Computed values

- protonolysis reaction BBr3(g) + PH3(g) → BBr2PH2(g) + HBr(g): transition-state theory with Eckart tunneling on ωB97M-V//ωB97X-D3(BJ) (remark: this method missed its lab check on rates) log10 of the reaction probability per collision (100 °C, high-pressure limit) -19.7, log10 of the reaction probability per collision (200 °C, high-pressure limit) -16.4, log10 of the reaction probability per collision (300 °C, high-pressure limit) -14.1, log10 of the reaction probability per collision (400 °C, high-pressure limit) -12.5